First-principles data

A neutral selenium antisite on the sulfur site (site 2 of 4) in trigonal Pt5S4Se5Te [No. 156] (45-atom simulation cell) was studied in r²SCAN+D3(BJ), where its mean outward shift of the defect site's first shell of neighbours equals 0.051 Å and its largest shift of a host atom equals 0.074 Å. Within BLYP, a (010)-oriented monoclinic Ti5CrN6 surface [No. 12] (13.3 Å slab) (remark: not the ground state) is found to have a magnetic moment of 0.17 μB per atom. Within r2SCAN, germanium at the tin position (site 2 of 3) in orthorhombic Ca2AgZn3Sn4 [No. 21] (substituted fraction x = 1/12) is found to have a lattice constant a of 6.367 Å, a lattice constant b of 6.336 Å, a lattice constant c of 11.51 Å, a mean distance from the doped site to its 4 nearest neighbours of 2.635 Å and a change in volume per atom of -1.539 %. tetragonal Cr5MnSi2 [No. 115] was studied in WC, where its density of states within about 0.4 eV of the Fermi level equals 0.767 states/eV per atom. The neutral oxygen vacancy (3-fold site) in rhombohedral Al3PO7 [No. 160] (33-atom supercell, referenced to the pure elements) was studied in LDA, where its formation energy equals 7.57 eV. TaNb7O12 [R3] was studied in PBEsol (remark: doubtful: the gap is so narrow that the bands may be inverted), where its hole mass (harmonic mean over directions) equals 2.202 m_e. The (110) surface of CdSnSb2 [I-42d] (4.6 Å film) was studied in PET-MAD-S 1.6 (machine-learned potential), where its surface energy equals 0.42 J/m². a (010)-oriented orthorhombic HfMoN2 surface [No. 62] (6.0 Å slab) was studied in r2SCAN, where its calculated band gap equals 0.00 eV.